{"compound": "SrCu2O2", "space_group": "I41/amd", "system": "+2% uniaxial strain along [001]", "method": "PBEsol+D3", "mean atomic volume [Å3/atom]": 13.9}
{"compound": "Rb2La2SSe3", "space_group": "P3m1", "system": "on the lattice of Cs2La2SSe3", "method": "r2SCAN", "total (electronic + ionic) dielectric constant": 13.2}